ωB97X-D3(BJ) gives gaseous InF2(NH2) (name: amidodifluoroindium) an In partial atomic charge (Hirshfeld) of 0.87 e, a Hirshfeld (stockholder) charge of each F atom of -0.36 e and a net Hirshfeld charge on the amido (NH2) group of -0.15 e.

ωB97X-D3(BJ) predicts that gaseous InCl2(SMe)⁺ (doublet, cation of: dichloro(methanethiolato)indium) has an In partial atomic charge (Hirshfeld) of 0.75 e, an algebraically smallest Hirshfeld charge of an individual chlorine atom of -0.12 e, a max. Hirshfeld charge on one Cl atom of -0.11 e, a Hirshfeld charge on the methanethiolato ligand of 0.48 e, a Hirshfeld spin population on the In atom of 0.03 and a Hirshfeld spin population ρ_spin of each Cl of 0.00.

ωB97X-D3(BJ) gives gaseous InMe2(OSiH3) (name: dimethyl(siloxo)indium) an In partial atomic charge (Hirshfeld) of 0.69 e, a sum of Hirshfeld atomic charges within each CH3 ligand of -0.14 e and a Hirshfeld charge on the siloxo ligand of -0.41 e.

ωB97X-D3(BJ) predicts that gaseous In(iPr-fmd)2⁻ (singlet, rearranged, anion of: bis(N,N'-diisopropylformamidinato)indium) has an In partial atomic charge (Hirshfeld) of 0.14 e.

ωB97X-D3(BJ) predicts that gaseous InMe(NEtMe)⁺ (singlet, cation of: (ethylmethylamido)(methyl)indium) has an In partial atomic charge (Hirshfeld) of 0.85 e, a total Hirshfeld charge of the methyl group of 0.04 e and a net Hirshfeld charge on the ethylmethylamide ligand of 0.11 e.

ωB97X-D3(BJ) predicts that gaseous InH2(AsH3)⁻ (singlet, anion of: (arsine)dihydridoindium) has an In partial atomic charge (Hirshfeld) of -0.38 e, a lowest Hirshfeld charge of any monatomic H ligand on the In centre of -0.27 e, a most positive Hirshfeld partial charge on a single terminal H at the In centre of -0.25 e and a Hirshfeld charge on the arsine ligand of -0.10 e.

ωB97X-D3(BJ) gives gaseous InOI⁻ (doublet, anion of: iodooxoindium) an In partial atomic charge (Hirshfeld) of 0.09 e, an O partial atomic charge (Hirshfeld) of -0.62 e, an I partial atomic charge (Hirshfeld) of -0.47 e, a Hirshfeld spin population on the In atom of 0.37, a Hirshfeld spin population on the O atom of 0.51 and a Hirshfeld spin population on the I atom of 0.12.

ωB97X-D3(BJ) predicts that gaseous InO(OH) (name: hydroxooxoindium) has an In partial atomic charge (Hirshfeld) of 0.78 e, a q_Hirshfeld(terminal O on central In) of -0.54 e and a Hirshfeld partial charge of the OH fragment of -0.24 e.

ωB97X-D3(BJ) gives gaseous In(OH)2⁻ (singlet, anion of: dihydroxoindium) an In partial atomic charge (Hirshfeld) of -0.06 e, a lowest Hirshfeld charge on a single hydroxo ligand of -0.48 e and a maximum OH ligand charge (Hirshfeld) of -0.46 e.

ωB97X-D3(BJ) predicts that gaseous InMe(iBu)⁻ (singlet, anion of: isobutyl(methyl)indium) has an In partial atomic charge (Hirshfeld) of -0.12 e, a total Hirshfeld charge of the methyl group of -0.41 e and a Hirshfeld charge on the isobutyl ligand of -0.46 e.

ωB97X-D3(BJ) gives gaseous InMe(vinyl)⁻ (singlet, anion of: methyl(vinyl)indium) an In partial atomic charge (Hirshfeld) of -0.12 e, a total Hirshfeld charge of the methyl group of -0.42 e and a Hirshfeld partial charge on the CH=CH2 group of -0.47 e.

ωB97X-D3(BJ) predicts that gaseous InF2Cl (name: chlorodifluoroindium) has an In partial atomic charge (Hirshfeld) of 0.87 e, a Hirshfeld (stockholder) charge of each F atom of -0.34 e and a Cl partial atomic charge (Hirshfeld) of -0.20 e.

ωB97X-D3(BJ) gives gaseous InF3(NHMe2)⁺ (doublet, in loosely held pieces, cation of: (dimethylamine)trifluoroindium) an In partial atomic charge (Hirshfeld) of 1.05 e, an algebraically smallest Hirshfeld charge of an individual fluorine atom of -0.30 e, a max. Hirshfeld charge on one F atom of -0.29 e, a Hirshfeld spin population on the In atom of 0.00 and a Hirshfeld spin population ρ_spin of each F of 0.00.

ωB97X-D3(BJ) predicts that gaseous InHCl⁻ (singlet, anion of: chlorohydridoindium) has an In partial atomic charge (Hirshfeld) of -0.18 e, a H partial atomic charge (Hirshfeld) of -0.29 e and a Cl partial atomic charge (Hirshfeld) of -0.54 e.

ωB97X-D3(BJ) predicts that gaseous InMe2(OPh)⁺ (doublet, cation of: dimethyl(phenoxo)indium) has an In partial atomic charge (Hirshfeld) of 0.76 e, a lowest Hirshfeld charge on a single methyl ligand of -0.07 e, a maximum Hirshfeld charge on a single methyl ligand of -0.05 e, a Hirshfeld charge on the phenoxo ligand of 0.35 e, a Hirshfeld spin population on the In atom of 0.01 and a Hirshfeld spin population per CH3 ligand of 0.

ωB97X-D3(BJ) predicts that gaseous In(NCO)2⁻ (singlet, anion of: bis(isocyanato)indium) has an In partial atomic charge (Hirshfeld) of 0.22 e and a Hirshfeld charge on each isocyanato ligand of -0.61 e.

ωB97X-D3(BJ) gives gaseous InMe(NEt2)⁻ (singlet, anion of: (diethylamido)(methyl)indium) an In partial atomic charge (Hirshfeld) of -0.08 e, a total Hirshfeld charge of the methyl group of -0.40 e and a Hirshfeld charge on the NEt2 ligand of -0.52 e.

ωB97X-D3(BJ) gives gaseous InMe2(Me-amd)⁺ (doublet, cation of: (N,N'-dimethylacetamidinato)dimethylindium) an In partial atomic charge (Hirshfeld) of 0.66 e, a sum of Hirshfeld atomic charges within each CH3 ligand of -0.10 e, a Hirshfeld charge on the N,N'-dimethylacetamidinato ligand of 0.54 e, a Hirshfeld spin population on the In atom of 0.01, a Hirshfeld spin population per CH3 ligand of 0 and a Hirshfeld spin population on the N,N'-dimethylacetamidinato ligand of 0.99.

ωB97X-D3(BJ) gives gaseous InMe2(nBu) (name: butyldimethylindium) an In partial atomic charge (Hirshfeld) of 0.57 e, a sum of Hirshfeld atomic charges within each CH3 ligand of -0.20 e and a Hirshfeld charge on the butyl ligand of -0.16 e.

ωB97X-D3(BJ) gives gaseous In(hmds)⁻ (doublet, anion of: (bis(trimethylsilyl)amido)indium) an In partial atomic charge (Hirshfeld) of -0.29 e, a Hirshfeld charge on the bis(trimethylsilyl)amido ligand of -0.71 e, a Hirshfeld spin population on the In atom of 0.83 and a Hirshfeld spin population on the bis(trimethylsilyl)amido ligand of 0.17.

ωB97X-D3(BJ) predicts that gaseous In(tBu)3⁺ (doublet, cation of: tris(tert-butyl)indium) has an In partial atomic charge (Hirshfeld) of 0.62 e, a least positive Hirshfeld charge on one tert-butyl ligand of 0.04 e, a most positive Hirshfeld charge on one tert-butyl ligand of 0.30 e, a Hirshfeld spin population on the In atom of 0.11, a lowest Hirshfeld spin population on one tert-butyl ligand of 0.05 and a highest Hirshfeld spin population on one tert-butyl ligand of 0.78.

ωB97X-D3(BJ) gives gaseous InBr3(NCMe) (name: (acetonitrile)tribromoindium) an In partial atomic charge (Hirshfeld) of 0.48 e, a Hirshfeld (stockholder) charge of each Br atom of -0.25 e and a Hirshfeld charge on the acetonitrile ligand of 0.26 e.

ωB97X-D3(BJ) gives gaseous InMe2(iPr)⁻ (doublet, anion of: isopropyldimethylindium) an In partial atomic charge (Hirshfeld) of 0.11 e, a sum of Hirshfeld atomic charges within each CH3 ligand of -0.36 e, a Hirshfeld charge on the isopropyl group of -0.39 e, a Hirshfeld spin population on the In atom of 0.73, a Hirshfeld spin population per CH3 ligand of 0.08 and a Hirshfeld spin population on the isopropyl ligand of 0.10.

ωB97X-D3(BJ) predicts that gaseous InMe2(AsH3)⁻ (singlet, anion of: (arsine)dimethylindium) has an In partial atomic charge (Hirshfeld) of -0.15 e, a sum of Hirshfeld atomic charges within each CH3 ligand of -0.41 e and a Hirshfeld charge on the arsine ligand of -0.03 e.